Simulation summary

a free-standing (100) film of 6 cation layers cut from polar orthorhombic (Pca21) HfO2, polar axis c, with 2 NH3 taken up on each face per 25 Å² cell by r2SCAN on r2SCAN+rVV10 geometries (remark: not checked against measurements) -> energy of the crystal that it was cut from relative to the bulk monoclinic (P21/c) phase 61.7 meV per cation
freestanding (001)-oriented tetragonal ZrO2 (P42/nmc) thin film with a thickness of 8 cation layers, indices w.r.t. 3.6×3.6×5.2 Å cell, O swapped for 2 F on both sides, 2× per side per 26 Å² by r2SCAN+rVV10 (remark: not checked against measurements) -> energy of the crystal that it was cut from relative to the bulk monoclinic (P21/c) phase 60.9 meV per cation
a free-standing (011) film of 8 cation layers cut from polar orthorhombic (Pca21) Hf0.5Zr0.5O2, polar axis c, Hf and Zr in alternate planes, with 1 HCl taken up on each face per 37 Å² cell by r2SCAN on r2SCAN+rVV10 geometries (remark: not checked against measurements) -> energy of the crystal that it was cut from relative to the bulk monoclinic (P21/c) phase 54.6 meV per cation